Computed values

At the rev-vdW-DF2 level, the reaction Ti(C2H5)CpCl2* → TiCpCl2* + C2H5* on Al-terminated γ-TiAl(110) (remark: the program warned about an electronic state) shows a Ti-C bond length in the transition state (breaking bond) of 3.89 Å, a TS imaginary mode frequency with a frozen slab (absolute value) of 118 cm-1, a net Bader charge of the adsorbate at the transition state of -1.98 e and a ZPE(TS) − ZPE(reactant state) of -0.05 eV.